MgO, (v$_{\mathrm{O}}$ + v$_{\mathrm{O}}$) complex, charge +1, spin 1/2, about D2h symmetry, nucleus: Mg with 4 O at 2.05 to 2.11 Å, 3.03 Å from the atom with the most spin, mean of 2 alike by DD-PBE0 on HSE06 geometries => ²⁵Mg quadrupolar coupling constant C$_Q$ 4.64 MHz, local spin population from Voronoi analysis 0.051 electrons
quartz (SiO$_2$) [P3$_2$21], (F$_{\mathrm{O}}$ + Mg$_{\mathrm{Si}}$) complex, charge 0, spin 1/2, about C1 symmetry, nucleus: Mg with 3 O at 1.82 to 1.99 Å and 1 F at 1.95 Å, part of the defect, 1.99 Å from the atom with the most spin by r²SCAN on HSE06 geometries (remark: HSE06, which gave the structure, may spread the hole too far) => ²⁵Mg quadrupolar coupling constant C$_Q$ -22.9 MHz, local spin population from Voronoi analysis -0.008 electrons
monoclinic HfO$_2$, (Mg$_{\mathrm{Hf}}$ + v$_{\mathrm{O}}$) complex, charge +1, spin 1/2, on the O site with 3 Hf at a mean 2.08 Å, about C1 symmetry, nucleus: Mg with 6 O at 2.07 to 2.18 Å, part of the defect, 2.18 Å from the atom with the most spin by DD-PBE0 on HSE06 geometries (remark: this charge is never the stable one) => ²⁵Mg quadrupolar coupling constant C$_Q$ -8.48 MHz, local spin population from Voronoi analysis -0.003 electrons
4H-SiC [P6$_3$mc], (Mg$_{\mathrm{Si}}$ + v$_{\mathrm{C}}$) complex, 4H polytype, charge -1, spin 1/2, on the hexagonal site of C and the quasi-cubic site of Si, about Cs symmetry, nucleus: Mg with 3 C at 2.09 to 2.12 Å, part of the defect, 3.0 Å from the atom with the most spin by DD-PBE0 on HSE06 geometries => ²⁵Mg quadrupolar coupling constant C$_Q$ 16.7 MHz, local spin population from Voronoi analysis 0.033 electrons
alpha-Al$_2$O$_3$, (Mg$_{\mathrm{Al}}$ + H$_{\mathrm{i}}$) complex, charge +2, spin 1, about C1 symmetry, nucleus: Mg with 6 O at 1.89 to 2.18 Å, part of the defect, 3.32 Å from the atom with the most spin by r²SCAN on HSE06 geometries => ²⁵Mg quadrupolar coupling constant C$_Q$ 12.0 MHz, local spin population from Voronoi analysis -0.001 electrons
bixbyite In$_2$O$_3$ [Ia$\bar{3}$], Mg$_{\mathrm{In}}$ defect, charge +1, spin 1, on the In site with 6 O at a mean 2.19 Å, about C1 symmetry, nucleus: Mg with 6 O at 2.06 to 2.20 Å, part of the defect, 2.2 Å from the atom with the most spin by PBEsol on HSE06 geometries (remark: a lower, rearranged state exists) => ²⁵Mg quadrupolar coupling constant C$_Q$ 4.35 MHz, local spin population from Voronoi analysis -0.008 electrons